Calculated properties

crystal & system & theory & remark & stable charge across the gap of amorphous InGaZnO4 [e] \\
\hline
substitutional Ga on an Si site near the amorphous SiO2/amorphous InGaZnO4 interface & 0.3 Å into the amorphous SiO2 from interface 2, at a site bonded to 4 O & TASK & one site in one model; shallow levels aren't counted & -1 \\